Compound  Symmetry  Case  Method  Remark  Result  measured
Cd4Hg3S6Se  R3m  -  r2SCAN meta-GGA  -  lattice parameter along the a axis 4.203 Å; unit-cell edge length c 72.02 Å; density 5.982 g/cm3; mean nearest-neighbour (NN) spacing 2.563 Å  -
zinc lead tin sulfide ZnPb₂SnS₄  C2/m  -  r2SCAN meta-GGA  doubtful: it relaxed to a cell whose proportions differ from the given one's by over 8%  me* 0.26 m0  -
YRh₂B₂C  I4/mmm  at 10 GPa  r2SCAN meta-GGA  without LO-TO splitting  highest Γ-point phonon frequency 1340 cm⁻¹  -
intermetallic Ag₂In₅  C2/m  -  HSE06 hybrid DFT  -  formation energy from the elements 0.01 eV atom⁻¹  -
intermetallic Zr₃Pd₂PtIn₃  P6̄2m  -  MACE-MPA-0 (machine-learned potential)  -  C44 49.22 GPa; Poisson's ratio (Hill) 0.345; polycrystalline P-wave velocity 4.155 km/s; transverse elastic wave velocity in the polycrystal 2.019 km/s; ΘD (elastic) 249.4 K  -
ordered SnSe₀.₅Te₀.₅  Cm  -  DFT-LDA  -  V/N 27.4 Å3/atom  -
wurtzite ZnTe  P6₃mc  -  GLLB-SC  -  hole effective mass mh* harmonically averaged over directions 0.263 m0  ZnTe (zincblende, F-43m): hole mass = 0.6 m_e
K₂MgCl₂I₂  I4/mmm  at 1.5 GPa  r2SCAN meta-GGA  -  K0 28 GPa  -
AgCdAsS₄  I4̄  -  RS-DDH  -  calculated minimum direct band gap 2.923 eV  -
Tl₂MgCl₂I₂  I4/mmm  at 1.5 GPa  GGA-PBEsol  -  C33 59.41 GPa; C44 6.81 GPa; Poisson's ratio (Hill) 0.322; polycrystalline P-wave velocity 2.892 km/s; transverse elastic wave velocity in the polycrystal 1.481 km/s; ΘD (elastic) 161.0 K  -
WMo₂S₂Se₄  Cm  under biaxial strain of -2.4% in the (001) plane  rev-vdW-DF2  -  total energy per atom referenced to zero strain 9.622 meV atom⁻¹; average in-plane stress (tensile positive) -3.335 GPa  -
C5H4N2O3S2  P-1  -  HSE06+D3(BJ)  -  calculated minimum direct band gap 3.308 eV  -
CaMn7O12  Im-3  -  HSE06 hybrid DFT  not the ground state  total magnetic moment per atom 1.35 μB/atom  -
calcium gold germanide CaAuGe₂  Cmcm  -  PET-MAD-S 1.6 (machine-learned potential)  -  formation energy from the elements -0.48 eV atom⁻¹  -
potassium hafnium lead oxide KHf₂PbO₆  C2/c  -  DFT-LDA  -  D(E) averaged from about 0.4 eV below to about 0.4 eV above EF 0.221 states/eV per atom  -
intermetallic CoNi₂Al₈  P1̄  -  BEEF-vdW  -  V/N 15.2 Å3/atom  -